Relaxed structures from a DFT study of Os on Ru's site at the basal ⟨a⟩ edge dislocation in Ru (P63/mmc)

They can include metastable forms and reference structures, such as a clean host or a free molecule. Learned potentials proposed many of the starting structures, and made any amorphous part.

The defect in the dipole's cell (OsRu743), relaxed in PBEsol with the first 504 atoms held:
744
Lattice="41.8698 0 0 0.0729 25.5336 2.3305 0 0 9.3219" pbc="T T T"
Ru 9.901 5.577 0.554
Ru 4.471 1.298 0.74
Ru 15.733 1.311 0.733
Ru 7.262 1.406 0.698
Ru 10.095 1.443 0.69
Ru 12.938 1.419 0.696
Ru 4.173 5.471 0.749
Ru 16.022 5.474 0.738
Ru 7.103 5.578 0.681
Ru 13.245 5.621 0.669
Ru 35.215 0.752 0.82
Ru 37.989 0.869 0.803
Ru 40.768 1.008 0.784
Ru 1.676 1.15 0.764
Ru 18.534 1.159 0.763
Ru 29.698 4.915 0.788
Ru 32.416 4.92 0.789
Ru 26.981 4.971 0.786
Ru 35.134 4.976 0.785
Ru 24.264 5.072 0.781
Ru 37.849 5.077 0.781
Ru 21.541 5.201 0.775
Ru 40.57 5.202 0.775
Ru 1.43 5.335 0.768
Ru 18.815 5.339 0.767
Ru 8.628 3.496 1.405
Ru 11.547 3.532 1.365
Ru 0.19 3.17 1.537
Ru 20.036 3.173 1.536
Ru 2.963 3.311 1.514
Ru 17.249 3.324 1.504
Ru 5.788 3.47 1.456
Ru 14.428 3.473 1.461
Ru 31.063 7.032 1.546
Ru 25.691 7.139 1.548
Ru 28.376 7.061 1.546
Ru 33.751 7.065 1.547
Ru 36.436 7.144 1.549
Ru 36.339 11.405 1.531
Ru 38.963 11.541 1.546
Ru 38.817 15.85 1.534
Ru 28.304 2.821 1.577
Ru 31.051 2.791 1.58
Ru 33.801 2.825 1.576
Ru 25.554 2.906 1.566
Ru 36.548 2.911 1.566
Ru 22.799 3.031 1.552
Ru 39.3 3.033 1.553
Ru 23.013 7.254 1.551
Ru 39.115 7.257 1.551
Ru 20.35 7.39 1.56
Ru 41.782 7.389 1.557
Ru 2.553 7.53 1.575
Ru 17.712 7.539 1.58
Ru 5.15 7.698 1.622
Ru 15.136 7.723 1.636
Ru 41.578 11.687 1.561
Ru 2.316 11.837 1.58
Ru 17.971 11.848 1.583
Ru 4.92 11.984 1.602
Ru 15.368 11.998 1.605
Ru 7.533 12.089 1.621
Ru 10.146 12.115 1.636
Ru 12.755 12.094 1.623
Ru 41.43 16 1.55
Ru 2.19 16.139 1.56
Ru 4.835 16.262 1.568
Ru 7.493 16.35 1.574
Ru 15.468 16.273 1.569
Ru 10.153 16.38 1.577
Ru 12.812 16.356 1.575
Ru 7.663 7.888 1.708
Ru 12.62 7.874 1.74
Ru 10.159 7.818 1.769
Ru 11.422 5.6 2.842
Ru 8.68 5.588 2.918
Ru 8.665 1.425 3.028
Ru 11.523 1.447 3.008
Ru 14.332 1.374 3.049
Ru 5.598 5.536 3.048
Ru 36.601 0.806 3.144
Ru 39.378 0.937 3.123
Ru 0.287 1.079 3.105
Ru 19.927 1.083 3.104
Ru 3.072 1.224 3.084
Ru 17.135 1.235 3.081
Ru 5.876 1.366 3.051
Ru 28.34 4.937 3.118
Ru 31.057 4.91 3.119
Ru 33.775 4.941 3.117
Ru 25.622 5.018 3.114
Ru 36.492 5.023 3.114
Ru 22.904 5.135 3.109
Ru 39.209 5.138 3.109
Ru 0.062 5.268 3.103
Ru 20.179 5.269 3.102
Ru 2.804 5.402 3.094
Ru 17.424 5.408 3.087
Ru 14.637 5.551 3.055
Ru 33.728 9.185 3.083
Ru 36.386 9.271 3.089
Ru 39.031 9.393 3.096
Ru 20.483 9.535 3.108
Ru 41.662 9.532 3.106
Ru 2.405 9.682 3.123
Ru 17.877 9.694 3.126
Ru 38.906 13.695 3.076
Ru 41.514 13.845 3.095
Ru 2.259 13.991 3.11
Ru 4.883 14.128 3.126
Ru 15.413 14.139 3.127
Ru 7.516 14.218 3.138
Ru 12.781 14.225 3.141
Ru 10.149 14.255 3.145
Ru 38.666 18.003 3.083
Ru 41.309 18.143 3.099
Ru 2.106 18.274 3.105
Ru 4.784 18.389 3.108
Ru 15.529 18.399 3.109
Ru 7.47 18.469 3.11
Ru 10.157 18.503 3.111
Ru 12.845 18.476 3.11
Ru 38.25 22.219 3.148
Ru 41.029 22.362 3.119
Ru 1.918 22.499 3.104
Ru 4.67 22.621 3.091
Ru 15.664 22.633 3.09
Ru 7.418 22.709 3.08
Ru 10.166 22.745 3.076
Ru 12.916 22.717 3.08
Ru 33.83 0.711 3.159
Ru 4.992 9.849 3.151
Ru 15.295 9.866 3.158
Ru 7.577 9.971 3.202
Ru 10.145 9.992 3.228
Ru 12.716 9.982 3.209
Ru 10.095 3.496 3.707
Ru 12.965 3.523 3.729
Ru 4.374 3.387 3.818
Ru 15.847 3.402 3.819
Ru 7.219 3.535 3.766
Ru 6.004 24.78 3.836
Ru 14.339 24.794 3.835
Ru 8.776 24.852 3.818
Ru 11.563 24.857 3.816
Ru 29.679 2.797 3.911
Ru 32.426 2.8 3.909
Ru 26.929 2.857 3.902
Ru 35.174 2.863 3.902
Ru 24.178 2.965 3.89
Ru 37.924 2.969 3.89
Ru 21.42 3.101 3.875
Ru 40.679 3.101 3.876
Ru 1.574 3.241 3.858
Ru 18.645 3.248 3.851
Ru 29.719 7.038 3.877
Ru 32.407 7.041 3.877
Ru 35.094 7.098 3.878
Ru 24.351 7.192 3.88
Ru 37.776 7.198 3.88
Ru 21.679 7.32 3.885
Ru 40.451 7.322 3.884
Ru 1.236 7.458 3.894
Ru 19.028 7.463 3.896
Ru 3.858 7.61 3.922
Ru 16.419 7.627 3.931
Ru 37.652 11.47 3.869
Ru 40.271 11.614 3.884
Ru 1.012 11.762 3.901
Ru 3.618 11.914 3.922
Ru 16.671 11.926 3.925
Ru 6.225 12.043 3.942
Ru 14.065 12.057 3.946
Ru 40.121 15.926 3.873
Ru 0.873 16.07 3.886
Ru 3.511 16.205 3.895
Ru 16.792 16.215 3.895
Ru 6.163 16.311 3.901
Ru 14.141 16.321 3.902
Ru 8.823 16.374 3.906
Ru 11.482 16.376 3.906
Ru 39.795 20.197 3.889
Ru 0.649 20.329 3.881
Ru 3.369 20.455 3.876
Ru 16.955 20.466 3.876
Ru 6.086 20.557 3.871
Ru 8.803 20.618 3.868
Ru 11.521 20.618 3.868
Ru 14.239 20.567 3.871
Ru 36.747 24.236 3.919
Ru 39.541 24.381 3.892
Ru 0.451 24.524 3.873
Ru 3.228 24.663 3.855
Ru 17.116 24.674 3.852
Ru 6.408 7.809 3.983
Ru 13.884 7.835 4.021
Ru 8.841 12.116 3.961
Ru 11.449 12.112 3.962
Ru 8.9 7.882 4.086
Ru 11.399 7.853 4.086
Ru 10.269 5.571 5.209
Ru 13.051 5.58 5.301
Ru 40.768 1.008 5.445
Ru 1.677 1.151 5.426
Ru 18.533 1.158 5.423
Ru 4.471 1.296 5.399
Ru 15.732 1.314 5.398
Ru 7.263 1.408 5.362
Ru 10.099 1.441 5.35
Ru 12.938 1.415 5.354
Ru 29.699 4.918 5.45
Ru 32.417 4.917 5.449
Ru 26.981 4.971 5.446
Ru 35.133 4.976 5.447
Ru 24.264 5.072 5.442
Ru 37.85 5.078 5.442
Ru 21.542 5.2 5.436
Ru 40.57 5.203 5.437
Ru 1.424 5.335 5.429
Ru 18.805 5.34 5.428
Ru 4.2 5.466 5.408
Ru 16.055 5.485 5.403
Ru 6.974 5.611 5.356
Ru 35.058 9.222 5.416
Ru 37.711 9.328 5.423
Ru 40.349 9.462 5.431
Ru 1.101 9.605 5.444
Ru 19.177 9.613 5.447
Ru 37.604 13.618 5.395
Ru 40.21 13.77 5.416
Ru 0.951 13.918 5.433
Ru 3.57 14.062 5.449
Ru 39.986 18.074 5.423
Ru 0.77 18.21 5.434
Ru 3.444 18.335 5.437
Ru 6.126 18.435 5.439
Ru 14.188 18.442 5.44
Ru 8.813 18.493 5.441
Ru 11.502 18.498 5.441
Ru 0.54 22.431 5.442
Ru 3.295 22.563 5.428
Ru 17.041 22.574 5.428
Ru 6.044 22.671 5.416
Ru 8.793 22.734 5.408
Ru 11.54 22.739 5.406
Ru 14.29 22.681 5.415
Ru 35.215 0.753 5.481
Ru 37.99 0.869 5.463
Ru 3.703 9.761 5.466
Ru 16.585 9.782 5.469
Ru 6.28 9.925 5.505
Ru 14.003 9.938 5.516
Ru 16.725 14.076 5.45
Ru 6.198 14.183 5.463
Ru 8.833 14.246 5.474
Ru 14.098 14.19 5.466
Ru 11.465 14.251 5.474
Ru 39.644 22.291 5.46
Ru 8.864 9.995 5.552
Ru 11.425 9.997 5.553
Ru 8.654 3.524 6.037
Ru 5.778 3.46 6.131
Ru 11.563 3.492 6.06
Ru 14.411 3.491 6.104
Ru 10.173 24.868 6.145
Ru 28.303 2.821 6.237
Ru 31.052 2.791 6.241
Ru 33.8 2.825 6.238
Ru 25.555 2.905 6.227
Ru 36.549 2.911 6.227
Ru 22.8 3.03 6.213
Ru 39.301 3.033 6.214
Ru 0.189 3.17 6.199
Ru 20.034 3.174 6.195
Ru 2.968 3.313 6.171
Ru 17.253 3.323 6.17
Ru 31.063 7.032 6.207
Ru 25.691 7.139 6.209
Ru 28.375 7.061 6.207
Ru 33.75 7.065 6.208
Ru 36.436 7.144 6.209
Ru 23.013 7.254 6.212
Ru 39.115 7.258 6.212
Ru 20.35 7.39 6.219
Ru 41.782 7.389 6.219
Ru 2.556 7.528 6.234
Ru 17.717 7.541 6.242
Ru 36.338 11.404 6.192
Ru 38.963 11.541 6.207
Ru 41.578 11.687 6.222
Ru 2.316 11.837 6.241
Ru 17.971 11.849 6.244
Ru 38.818 15.85 6.194
Ru 41.43 15.999 6.211
Ru 2.19 16.139 6.221
Ru 4.835 16.262 6.229
Ru 7.493 16.349 6.235
Ru 15.468 16.273 6.23
Ru 10.152 16.38 6.238
Ru 12.812 16.356 6.235
Ru 38.414 20.13 6.224
Ru 41.158 20.264 6.215
Ru 2.01 20.394 6.209
Ru 4.727 20.509 6.204
Ru 15.597 20.52 6.204
Ru 7.445 20.594 6.2
Ru 10.162 20.626 6.198
Ru 12.879 20.6 6.2
Ru 38.146 24.308 6.234
Ru 40.931 24.453 6.213
Ru 1.84 24.595 6.194
Ru 18.507 24.604 6.193
Ru 4.617 24.726 6.174
Ru 15.727 24.736 6.174
Ru 7.388 24.823 6.159
Ru 12.949 24.831 6.153
Ru 5.148 7.696 6.282
Ru 15.139 7.734 6.302
Ru 4.92 11.984 6.263
Ru 15.369 11.998 6.266
Ru 7.533 12.088 6.28
Ru 10.145 12.115 6.297
Ru 12.755 12.094 6.286
Ru 10.139 7.82 6.431
Ru 7.669 7.877 6.381
Ru 12.633 7.89 6.387
Ru 8.727 5.606 7.514
Ru 11.46 5.591 7.553
Ru 3.073 1.223 7.745
Ru 17.135 1.237 7.741
Ru 5.872 1.363 7.715
Ru 8.673 1.441 7.674
Ru 11.529 1.432 7.689
Ru 14.325 1.382 7.705
Ru 5.578 5.539 7.727
Ru 14.614 5.551 7.693
Ru 33.728 9.184 7.744
Ru 38.906 13.695 7.737
Ru 38.669 18.001 7.742
Ru 7.418 22.709 7.742
Ru 10.167 22.744 7.737
Ru 12.915 22.716 7.74
Ru 33.826 0.711 7.824
Ru 36.601 0.808 7.803
Ru 39.378 0.937 7.785
Ru 0.286 1.079 7.766
Ru 19.926 1.083 7.765
Ru 28.34 4.937 7.779
Ru 31.057 4.91 7.78
Ru 33.775 4.941 7.779
Ru 25.622 5.018 7.775
Ru 36.492 5.023 7.775
Ru 22.904 5.135 7.77
Ru 39.209 5.138 7.77
Ru 0.06 5.268 7.764
Ru 20.178 5.269 7.763
Ru 2.807 5.401 7.752
Ru 17.427 5.41 7.752
Ru 36.386 9.271 7.75
Ru 39.031 9.393 7.757
Ru 20.483 9.535 7.768
Ru 41.662 9.532 7.768
Ru 2.405 9.682 7.783
Ru 17.878 9.694 7.788
Ru 4.992 9.846 7.812
Ru 15.296 9.871 7.82
Ru 41.515 13.844 7.756
Ru 2.259 13.991 7.771
Ru 4.883 14.127 7.786
Ru 15.413 14.14 7.789
Ru 7.516 14.219 7.8
Ru 12.781 14.225 7.801
Ru 10.149 14.255 7.806
Ru 41.309 18.143 7.761
Ru 2.105 18.275 7.767
Ru 4.785 18.389 7.769
Ru 15.53 18.399 7.77
Ru 7.469 18.47 7.771
Ru 10.158 18.503 7.772
Ru 12.845 18.476 7.771
Ru 38.255 22.221 7.804
Ru 41.028 22.362 7.781
Ru 1.919 22.499 7.765
Ru 4.671 22.622 7.751
Ru 15.664 22.633 7.752
Ru 7.572 9.978 7.861
Ru 10.147 9.992 7.889
Ru 12.711 9.979 7.872
Ru 7.233 3.523 8.403
Ru 10.09 3.501 8.373
Ru 12.978 3.547 8.415
Ru 21.419 3.101 8.536
Ru 40.678 3.101 8.538
Ru 1.576 3.241 8.517
Ru 18.647 3.249 8.515
Ru 4.365 3.387 8.488
Ru 15.836 3.402 8.469
Ru 29.719 7.039 8.538
Ru 32.407 7.04 8.538
Ru 35.094 7.1 8.539
Ru 24.351 7.193 8.541
Ru 37.776 7.197 8.541
Ru 21.679 7.32 8.545
Ru 40.451 7.322 8.545
Ru 37.652 11.469 8.53
Ru 40.271 11.614 8.545
Ru 40.12 15.926 8.534
Ru 0.873 16.071 8.547
Ru 39.789 20.197 8.549
Ru 0.649 20.33 8.542
Ru 3.37 20.455 8.537
Ru 16.956 20.466 8.537
Ru 6.086 20.557 8.532
Ru 8.803 20.615 8.529
Ru 11.521 20.622 8.529
Ru 14.238 20.566 8.532
Ru 0.45 24.524 8.534
Ru 3.229 24.663 8.515
Ru 17.116 24.675 8.513
Ru 6.003 24.781 8.498
Ru 8.778 24.85 8.479
Ru 14.338 24.793 8.495
Ru 11.565 24.858 8.479
Ru 29.678 2.797 8.571
Ru 32.425 2.8 8.572
Ru 26.929 2.857 8.563
Ru 35.175 2.863 8.563
Ru 24.178 2.964 8.551
Ru 37.923 2.969 8.551
Ru 1.237 7.458 8.554
Ru 19.03 7.463 8.559
Ru 3.858 7.607 8.583
Ru 16.42 7.631 8.595
Ru 1.012 11.762 8.562
Ru 3.618 11.912 8.583
Ru 16.671 11.928 8.587
Ru 6.224 12.047 8.604
Ru 8.841 12.112 8.62
Ru 11.449 12.118 8.625
Ru 14.064 12.053 8.607
Ru 3.511 16.204 8.556
Ru 16.792 16.216 8.557
Ru 6.163 16.312 8.562
Ru 14.141 16.32 8.564
Ru 8.823 16.373 8.567
Ru 11.483 16.377 8.567
Ru 36.747 24.234 8.578
Ru 39.541 24.382 8.554
Ru 6.411 7.811 8.66
Ru 13.888 7.837 8.66
Ru 8.905 7.877 8.739
Ru 11.405 7.865 8.753
Ru 35.058 9.221 10.077
Ru 37.71 9.328 10.084
Ru 40.349 9.461 10.092
Ru 1.102 9.605 10.105
Ru 19.177 9.613 10.107
Ru 3.701 9.763 10.126
Ru 16.581 9.779 10.133
Ru 37.604 13.62 10.057
Ru 40.21 13.77 10.077
Ru 0.951 13.918 10.094
Ru 3.57 14.063 10.11
Ru 16.725 14.075 10.112
Ru 6.198 14.181 10.124
Ru 8.833 14.248 10.134
Ru 11.465 14.249 10.136
Ru 14.098 14.192 10.126
Ru 39.985 18.074 10.086
Ru 0.77 18.21 10.094
Ru 3.444 18.335 10.098
Ru 6.126 18.434 10.101
Ru 14.188 18.444 10.101
Ru 8.813 18.495 10.102
Ru 11.502 18.497 10.102
Ru 39.642 22.291 10.123
Ru 0.54 22.431 10.102
Ru 3.295 22.563 10.089
Ru 17.041 22.575 10.089
Ru 6.044 22.671 10.077
Ru 8.793 22.735 10.068
Ru 11.541 22.739 10.069
Ru 14.289 22.68 10.076
Ru 6.283 9.923 10.167
Ru 14.004 9.938 10.177
Ru 8.863 10.001 10.21
Ru 11.424 9.991 10.218
Ru 4.617 24.724 10.837
Ru 15.725 24.739 10.833
Ru 7.392 24.823 10.816
Ru 12.953 24.833 10.817
Ru 10.167 24.869 10.807
Ru 38.411 20.131 10.888
Ru 41.159 20.264 10.876
Ru 2.01 20.394 10.87
Ru 4.728 20.509 10.865
Ru 15.597 20.52 10.865
Ru 7.445 20.593 10.861
Ru 10.162 20.626 10.859
Ru 12.88 20.6 10.861
Ru 38.145 24.309 10.896
Ru 40.932 24.453 10.874
Ru 1.84 24.595 10.855
Ru 18.506 24.604 10.854
Ru 26.879 0.746 0.822
Ru 29.653 0.678 0.839
Ru 32.44 0.684 0.839
Ru 24.101 0.865 0.804
Ru 21.319 1.009 0.784
Ru 31.079 15.544 1.428
Ru 28.517 15.557 1.449
Ru 28.441 11.312 1.517
Ru 31.073 11.28 1.512
Ru 33.706 11.315 1.518
Ru 25.809 11.399 1.529
Ru 23.187 11.537 1.545
Ru 33.653 15.555 1.456
Ru 25.925 15.672 1.498
Ru 36.232 15.684 1.505
Ru 23.344 15.845 1.53
Ru 20.576 11.691 1.563
Ru 20.737 16.003 1.55
Ru 18.111 16.149 1.561
Ru 28.593 17.646 2.937
Ru 31.089 17.721 2.886
Ru 33.558 17.657 2.933
Ru 28.467 13.442 3.034
Ru 31.078 13.42 3.021
Ru 33.689 13.445 3.037
Ru 26.083 17.805 3.021
Ru 36.077 17.834 3.034
Ru 25.491 0.803 3.143
Ru 22.711 0.936 3.125
Ru 28.409 9.181 3.083
Ru 31.069 9.156 3.08
Ru 25.753 9.266 3.088
Ru 23.11 9.389 3.096
Ru 25.854 13.54 3.053
Ru 36.302 13.547 3.054
Ru 23.251 13.69 3.074
Ru 20.646 13.848 3.095
Ru 18.035 14.001 3.112
Ru 23.504 17.998 3.077
Ru 20.869 18.149 3.099
Ru 18.207 18.285 3.106
Ru 23.962 22.218 3.148
Ru 21.183 22.366 3.122
Ru 18.418 22.508 3.105
Ru 28.269 0.706 3.165
Ru 31.045 0.668 3.172
Ru 26.805 22.049 3.215
Ru 35.437 22.072 3.188
Ru 29.649 22.045 3.26
Ru 32.564 22.011 3.285
Ru 29.757 11.286 3.844
Ru 32.389 11.289 3.844
Ru 29.799 15.537 3.766
Ru 32.36 15.541 3.764
Ru 27.22 15.601 3.805
Ru 34.943 15.607 3.812
Ru 24.638 15.757 3.849
Ru 27.032 7.095 3.877
Ru 27.124 11.348 3.852
Ru 35.023 11.35 3.855
Ru 24.496 11.463 3.868
Ru 21.881 11.614 3.884
Ru 19.273 11.769 3.903
Ru 37.52 15.77 3.852
Ru 22.046 15.926 3.871
Ru 19.427 16.078 3.887
Ru 25.161 20.055 3.914
Ru 37.018 20.067 3.911
Ru 22.412 20.2 3.89
Ru 19.677 20.338 3.882
Ru 25.484 24.225 3.92
Ru 22.683 24.381 3.895
Ru 19.898 24.53 3.872
Ru 34.243 19.92 3.965
Ru 28.158 19.958 4.017
Ru 28.278 24.124 3.965
Ru 31.117 24.094 3.969
Ru 33.954 24.125 3.957
Ru 30.939 19.966 4.111
Ru 29.831 17.679 5.234
Ru 32.33 17.656 5.23
Ru 27.343 17.706 5.299
Ru 34.819 17.719 5.333
Ru 21.318 1.01 5.445
Ru 27.08 9.217 5.416
Ru 29.739 9.161 5.411
Ru 32.398 9.161 5.412
Ru 24.429 9.324 5.422
Ru 21.795 9.461 5.431
Ru 29.774 13.423 5.356
Ru 32.381 13.419 5.356
Ru 27.157 13.481 5.373
Ru 34.997 13.489 5.376
Ru 24.552 13.614 5.394
Ru 21.949 13.77 5.415
Ru 19.341 13.925 5.434
Ru 24.802 17.914 5.387
Ru 37.365 17.921 5.394
Ru 22.192 18.076 5.422
Ru 19.541 18.218 5.433
Ru 16.869 18.346 5.438
Ru 19.798 22.438 5.442
Ru 26.879 0.745 5.482
Ru 29.654 0.68 5.502
Ru 32.442 0.682 5.5
Ru 24.102 0.865 5.465
Ru 25.367 22.138 5.498
Ru 36.842 22.144 5.502
Ru 22.572 22.292 5.466
Ru 28.249 22.014 5.59
Ru 31.118 22.04 5.612
Ru 33.995 21.997 5.554
Ru 31.08 15.544 6.09
Ru 28.508 15.553 6.109
Ru 33.647 15.562 6.114
Ru 28.441 11.312 6.177
Ru 31.073 11.28 6.173
Ru 33.706 11.316 6.179
Ru 25.809 11.399 6.191
Ru 23.187 11.538 6.206
Ru 20.576 11.691 6.224
Ru 25.928 15.675 6.161
Ru 36.232 15.681 6.166
Ru 23.345 15.846 6.192
Ru 20.738 16.004 6.21
Ru 18.111 16.149 6.222
Ru 23.791 20.131 6.23
Ru 21.038 20.27 6.216
Ru 18.315 20.404 6.21
Ru 24.082 24.306 6.236
Ru 21.29 24.456 6.213
Ru 26.574 19.99 6.259
Ru 35.616 19.996 6.273
Ru 29.693 24.09 6.311
Ru 32.551 24.109 6.29
Ru 26.884 24.164 6.269
Ru 35.341 24.166 6.268
Ru 32.52 19.945 6.409
Ru 29.782 19.933 6.482
Ru 31.069 17.722 7.547
Ru 33.565 17.644 7.606
Ru 28.609 17.656 7.579
Ru 28.409 9.181 7.743
Ru 31.068 9.156 7.74
Ru 25.753 9.266 7.749
Ru 28.468 13.442 7.695
Ru 31.077 13.42 7.682
Ru 33.689 13.445 7.697
Ru 25.853 13.54 7.713
Ru 36.302 13.547 7.715
Ru 23.251 13.691 7.735
Ru 26.087 17.824 7.686
Ru 36.075 17.831 7.693
Ru 23.508 18.001 7.738
Ru 28.264 0.705 7.822
Ru 31.05 0.667 7.833
Ru 25.492 0.8 7.807
Ru 22.711 0.936 7.785
Ru 23.109 9.389 7.757
Ru 20.646 13.848 7.756
Ru 18.035 14.002 7.773
Ru 20.87 18.149 7.758
Ru 18.206 18.284 7.767
Ru 23.965 22.217 7.813
Ru 21.181 22.366 7.782
Ru 18.418 22.508 7.766
Ru 32.588 22.041 7.915
Ru 26.784 22.067 7.856
Ru 35.428 22.061 7.864
Ru 29.669 22.006 7.954
Ru 29.802 15.541 8.422
Ru 32.361 15.534 8.43
Ru 27.032 7.094 8.539
Ru 27.124 11.346 8.514
Ru 29.757 11.286 8.504
Ru 32.388 11.287 8.505
Ru 35.023 11.352 8.515
Ru 24.496 11.464 8.528
Ru 21.881 11.614 8.545
Ru 27.218 15.603 8.463
Ru 34.941 15.608 8.471
Ru 24.64 15.76 8.507
Ru 37.522 15.767 8.514
Ru 22.045 15.927 8.533
Ru 19.427 16.078 8.547
Ru 19.676 20.338 8.543
Ru 19.898 24.53 8.534
Ru 19.273 11.769 8.564
Ru 27.967 19.913 8.642
Ru 34.11 19.954 8.642
Ru 25.186 20.07 8.576
Ru 37.045 20.061 8.57
Ru 22.403 20.2 8.551
Ru 28.278 24.119 8.622
Ru 31.121 24.093 8.629
Ru 33.956 24.128 8.622
Ru 25.482 24.23 8.584
Ru 22.682 24.381 8.555
Ru 31.314 19.961 8.769
Ru 29.83 17.67 9.881
Ru 32.332 17.663 9.901
Ru 29.775 13.416 10.014
Ru 32.382 13.423 10.019
Ru 27.159 13.485 10.034
Ru 34.999 13.485 10.036
Os 27.34 17.71 9.983
Ru 34.818 17.717 9.977
Ru 24.798 17.913 10.044
Ru 27.08 9.218 10.076
Ru 29.739 9.159 10.072
Ru 32.398 9.162 10.073
Ru 24.429 9.323 10.083
Ru 21.794 9.461 10.093
Ru 24.551 13.611 10.053
Ru 21.949 13.77 10.076
Ru 19.341 13.926 10.095
Ru 37.366 17.923 10.056
Ru 22.186 18.076 10.082
Ru 19.541 18.218 10.095
Ru 16.869 18.345 10.099
Ru 22.568 22.292 10.124
Ru 19.798 22.439 10.104
Ru 28.234 21.99 10.223
Ru 33.981 22.009 10.24
Ru 25.376 22.141 10.169
Ru 36.851 22.144 10.154
Ru 31.123 22.036 10.269
Ru 26.593 19.989 10.947
Ru 35.639 19.992 10.915
Ru 23.786 20.131 10.888
Ru 21.039 20.27 10.878
Ru 18.315 20.404 10.87
Ru 26.891 24.157 10.934
Ru 35.345 24.169 10.926
Ru 24.08 24.304 10.898
Ru 21.29 24.456 10.875
Ru 29.685 24.105 10.951
Ru 32.543 24.092 10.968
Ru 29.748 19.949 11.089
Ru 32.465 19.928 11.138
